According to r2SCAN+rVV10, SiI₄ adsorbed on the (0001) face of β-Si₃N₄ carrying 6.0 × 10¹⁴ cm⁻² NH₂ and 6.0 × 10¹⁴ cm⁻² NH (adsorbed as the whole molecule, 0.67 per square nanometre) has a shortest hydrogen bond (N-H···I, from the surface's H to the acceptor) of 2.92 Å and a largest change in I-Si bond length on adsorption of 0.022 Å. According to r2SCAN meta-GGA, an O atom (bonded to 2 In and 2 Zn; 3.84 Å from the defect) at interstitial H (charge -1; as H on metal; nearest metals Zn at 1.7 Å, Zn at 1.8 Å, In at 2.1 Å, In at 3.1 Å and In at 3.3 Å) in amorphous mixed oxide of indium, gallium and zinc in the atomic proportions 2:1:1 (remark: such values missed their lab check; a learned potential made the glass; usually not the lowest form at this charge) has a quadrupole coupling C_Q of ¹⁷O of 1.63 MHz and a field-gradient asymmetry η of 0.47. According to ωB97X-D3(BJ), the transition state of the gas-phase reaction HfCp2Cl2 + SiH3OH → Hf(OSiH3)Cp2Cl + HCl (singlet path; second reactant: a molecular model of a lone silanol, in its smallest model; surface modeled: silica) has a Hf-Cl distance (breaking bond) of 3.36 Å, a Hf-Cl Mayer bond order (breaking bond) of 0.35, a H-O distance (breaking bond) of 1.13 Å, a H-O Mayer bond order (breaking bond) of 0.51, a Hf-O distance (forming bond) of 2.13 Å and a Hf-O Mayer bond order (forming bond) of 0.58. According to ωB97M(2)//PBE0-D3(BJ), the gas-phase reaction MgCp(NMe2) → MgCp + NMe2 (remark: not checked against measurements) has a bond dissociation enthalpy at 298 K of 274.9 kJ/mol. According to r2SCAN meta-GGA, Si-site-doped SiGe (F-43m) with 7.3×10²⁰ Pb atoms per cm³ (3.12% of that sublattice) (ordered alloy, neutral dopants in a periodic supercell, undoped r2SCAN lattice parameters, without SOC) (remark: not checked against measurements) has a number of free carriers per dopant in the host's bands of 0.00. At the PBEsol at r2SCAN's lattice level, Sn_Si–Nᵢ in Si-I (charge -1, Cs symmetry, local vibrational mode: the highest of 3) shows a harmonic wavenumber (64-site cell, one k-point) of 905 cm-1. According to ωB97M-V/SMD//B3LYP-D4, the intermediate in the aqueous cleavage of the Si-Si bond of SiH2(SiH3)-SiH3 (a cluster model of silicon) by NH3 (3 further explicit waters, etchant at 1 mol/L, direct path with no adduct; at this point: with the bond broken and a new group on the center) has an intrinsic atomic orbital charge on the central Si of 0.72 e, an intrinsic atomic orbital charge on the leaving Si of -0.29 e and a Si-N Wiberg bond order (new bond) of 0.67. According to optB88-vdW//rev-vdW-DF2, the dissociation of CH₃C* into CH₂C* and H* on Si-terminated hexagonal MoSi₂(101̄1) (remark: the same calculation in rev-vdW-DF2 missed its lab check) has an activation barrier from the adsorbed reactant of 0.42 eV. At the r2SCAN meta-GGA level, the point defect Mn_Al in L12 Al₃Sc [Pm3̄m] (remark: not checked against measurements) shows a slope of the formation energy with tensile strain under uniaxial stress along [100] (maximum over orientations) of -2 meV/%. At the scalar-relativistic Hartree-Fock level, an isolated system of one neutral hydrogen atom and one neutral gallium atom (lowest electronic state obtained, classical binary collision, repulsive part of the potential only, energy in the centre-of-mass frame) (remark: not checked against measurements) shows a momentum-transfer cross section (at 100 eV) of 0.809 Å², a momentum-transfer cross section (at 300 eV) of 0.358 Å², a momentum-transfer cross section (at 1000 eV) of 0.130 Å² and a momentum-transfer cross section (at 3000 eV) of 0.0402 Å². According to RPBE//r2SCAN+rVV10, the reaction Ge-O-H* + Hf(NMe2)4 → Ge-O-Hf(NMe2)3* + HNMe2 (next cycle's ligand exchange; following O-H* + GeCl4 → O-GeCl3* + HCl and then O-GeCl3* + H2O → O-GeCl2(OH)* + HCl and then O-GeCl2(OH)* + H2O → O-GeCl(OH)2* + HCl and then O-GeCl(OH)2* + H2O → O-Ge(OH)3* + HCl; the grafted Ge is bonded to one O of the surface) on α-cristobalite SiO2(101) with 4.9 single silanols per nm² (1.63 nm² cell) (remark: not checked against measurements) has an adsorption energy before reaction (negative if bound) of 0.22 eV, a reaction energy (from the separated reactants to the separated products, at the best site found) of -0.29 eV and a reaction energy (from the separated reactants to the adsorbed products, before desorption) of 0.46 eV. According to r2SCAN-D4//ωB97X-D3(BJ), the gas-phase ion-pair formation e⁻ + IrCp(CO)2 → IrCp(CO)⁻ + CO⁺ + e⁻ (remark: not checked against measurements) has a thermochemical threshold energy at 0 K of 15.35 eV. At the ωB97M-V/SMD//B3LYP-D4 level, the H₃O⁺-promoted hydrolysis of the Si–N bond of the Si3N4 model cluster Si(NH₂)₂(OH)-NHSiH₃ in water (no further explicit waters, etchant at 1 mol/L, associative path) (remark: this method missed its lab check; with so few waters the separated reactants lie too high, so the etchant seems too reactive) shows an electronic energy of the reactant complex relative to the separated reactants of -123.7 kJ/mol, an electronic energy of the first transition state relative to the separated reactants (Si-O forms and H transfer) of -62.7 kJ/mol, an electronic energy of the first intermediate relative to the separated reactants (adduct) of -196.7 kJ/mol, an electronic energy of the second transition state relative to the separated reactants (H transfer) of -60.2 kJ/mol, an electronic energy of the second intermediate relative to the separated reactants (adduct) of -173.1 kJ/mol and an electronic energy of the third transition state relative to the separated reactants (Si-N breaks) of -138.1 kJ/mol. At the LAK on r2SCAN geometries level, an O atom (bonded to 4 Zn; to 3 Zn without the defect; 3.21 Å from the defect) at interstitial H (charge -1; as a hydroxyl; nearest metals In at 2.5 Å, Zn at 2.7 Å, Zn at 2.7 Å, Zn at 2.7 Å and Zn at 2.7 Å) in amorphous mixed oxide of indium, gallium and zinc in the atomic proportions 1:1:4 (remark: such values missed their lab check; a learned potential made the glass; metals trap two of the electrons, and in HSE06 such forms are almost never as stable as charge +1; includes a lasting rearrangement of the glass) shows a quadrupole coupling C_Q of ¹⁷O of 2.29 MHz. At the r2SCAN meta-GGA level, slip by 1/2[1-10] on (111) in TiAl [P4/mmm] (under 3% compressive strain along the plane's normal, counting the work against that constant stress) (remark: not checked against measurements) shows a greatest restoring stress (relaxed only along the normal) of 14.21 GPa. At the r2SCAN-D4//ωB97X-D3(BJ) level, the reaction HfCl₃(NiPr₂)(g) + e⁻ → HfCl₂(NiPr₂)⁺(g, rearranged) + Cl⁻(g) + e⁻ (remark: not checked against measurements) shows a thermochemical threshold energy at 0 K of 7.90 eV. At the ωB97M-V//ωB97X-D3(BJ) level, the gas-phase dissociation SiMe(NCO)⁺ → Si(NCO) + CH3⁺ (remark: not checked against measurements) shows a dissociation energy at 0 K of 4.62 eV. At the HSE06 hybrid DFT level, Cd-substituted m-phase HfO₂ (P21/c) with a Cd cation fraction of 3.12% and a compensating O-vacancy fraction of 1.56% (fully relaxed Hf₃₁CdO₆₃ supercell, one special quasi-random structure) shows a mean static permittivity (at fixed strain) of 16.8, a lowest principal static permittivity (at fixed strain) of 14.4, a middle principal static permittivity (at fixed strain) of 17.5 and a highest principal static permittivity (at fixed strain) of 18.7. According to PBEsol ΔSCF on r2SCAN geometries, Ti_Hf–V_O in m-HfO₂ (charge +2, on the O site with 3 Hf at 2.04 to 2.14 Å, atom: Hf with 6 O at 2.03 to 2.20 Å, 2.3 Å from the defect) (remark: such values missed their lab check, which had only other elements; the frozen core may make Hf's shifts 10 to 20% too large) has a core-level Hf 4f binding-energy shift (relative to the perfect crystal) of 0.53 eV. According to DD-RSH-CAM, interstitial Au in C [Fd-3m] (remark: a lower state may be missing; not converged with the cell's size; a charge may not be stable; the guest may have taken a host atom's site; this method missed its lab check on levels) has a zero phonon line (hole capture at charge 0) of 3.29 eV, a relaxation energy (hole capture at charge 0) of 1.73 eV, a mean phonon energy (hole capture at charge 0) of 42 meV, a lower bound on the Huang Rhys factor (hole capture at charge 0) of 40.9, a classical barrier to nonradiative capture (hole capture at charge 0) of 0.35 eV and an emission peak if radiative (hole capture at charge 0) of 1.56 eV. According to r2SCAN+rVV10//rev-vdW-DF2, H elimination from cyclo[CH₂CH₂CH₂CHCHCH]* on Mo(110) to give chd* + H* (chd: 1,3-cyclohexadiene) (remark: the same calculation in rev-vdW-DF2 missed its lab check) has an activation barrier from the adsorbed reactant of 0.33 eV. At the scalar-relativistic r2SCAN level, an isolated system of one neutral krypton atom and one neutral barium atom (lowest-lying state found, unrestricted orbitals) shows an expectation value of S² (2.4 Å apart) of 0.00, an expectation value of S² (2.6 Å apart) of 0.00, an expectation value of S² (2.8 Å apart) of 0.00, an expectation value of S² (3 Å apart) of 0.00, an expectation value of S² (3.25 Å apart) of 0.00 and an expectation value of S² (3.5 Å apart) of 0.00. At the DFT (PBEsol) level, randomly distributed Pt vacancies in Pt₂Al₃ [P3̄m1] (Pt-site fraction 15%, overall site fraction 6.0/100) shows a density of states at the Fermi level of 0.21 states/(eV atom). At the harmonic transition-state theory on rev-vdW-DF2 level, the reaction TiBr4* + AlI2* → AlBrI2* + TiBr3* on Al-terminated Al3Ti(110) (remark: this method missed its lab check on barriers; the program warned about an electronic state; further bonds break past the saddle) shows a log10 of the forward rate constant in s⁻¹ (200 °C, per site at unit coverages) of 9.6, a log10 of the forward rate constant in s⁻¹ (300 °C, per site at unit coverages) of 10.2, a log10 of the forward rate constant in s⁻¹ (400 °C, per site at unit coverages) of 10.6 and a log10 of the backward rate constant in s⁻¹ (300 °C, per site at unit coverages) of 10.8.